OH-terminated hexagonal La$_2$O$_3$(0001) at a coverage of 10.0 OH nm⁻², reaction MoO2Cl2 → MoO2Cl* + Cl* at a full inhibitor layer of butanethiol (bound by BuSH + OH* → C4H9S* + H2O; 5.8 per nm²), less one molecule per cell,, 1.20 nm² periodic slab, gas held at 10 Pa by transition-state theory on HSE06-D3(BJ)//r2SCAN+rVV10 (remark: not checked against measurements; from a constrained structure, not a true saddle; the slab has a lower form; the surface has many forms, and lower ones may exist; the top may be a constrained point on the way into the layer; the top of the way in, as none of the reaction's own was located; with estimated vibrations) => log10 of the rate constant of the reaction from the adsorbed state in s⁻¹ (400 °C) 10.7
clean Cu(111), reaction [C4H9S]* + Ru(PhEt)(Et-chd) → [C4H9S]Ru(PhEt)* + Et-chd (Ru(PhEt)(Et-chd) = (1-ethyl-1,4-cyclohexadiene)(ethylbenzene)ruthenium) at a full inhibitor layer of butanethiol (bound by BuSH → C4H9S* + ½ H2; 6.1 per nm²), 1.48 nm² periodic slab, gas held at 10 Pa by transition-state theory on optB88-vdW//r2SCAN+rVV10 (remark: not checked against measurements; from a constrained structure, not a true saddle; its electronic state is in doubt; with estimated vibrations) => log10 of the rate constant of the reaction from the adsorbed state in s⁻¹ (250 °C) -59.0
Cl-terminated α-cristobalite SiO$_2$(101) (4.9 Cl/nm²), reaction RuCp2 → Ru(C5H5)* + C5H5* (opening one of the surface's Si-O bonds; RuCp2 = bis(cyclopentadienyl)ruthenium), 1.63 nm² periodic slab, gas held at 10 Pa by transition-state theory on optB88-vdW//r2SCAN+rVV10 (remark: r2SCAN+rVV10 missed its lab check on sticking probabilities; other bonds change too; with estimated vibrations) => log10 of the rate constant of the reaction from the adsorbed state in s⁻¹ (250 °C) -43.0
clean Ru(0001), reaction CoCp(CO)2 → Co(C5H5)(CO)* + CO* (CoCp(CO)2 = dicarbonyl(cyclopentadienyl)cobalt) at a full inhibitor layer of acetic acid (bound by AcOH → C2H3O2* + ½ H2; 7.6 per nm²), 1.57 nm² periodic slab, gas held at 10 Pa by transition-state theory on rev-vdW-DF2//r2SCAN+rVV10 (remark: not checked against measurements; from a constrained structure, not a true saddle; its electronic state is in doubt; the inhibitors move aside, over an unknown barrier; with estimated vibrations) => log10 of the rate constant of the reaction from the adsorbed state in s⁻¹ (250 °C) -54.6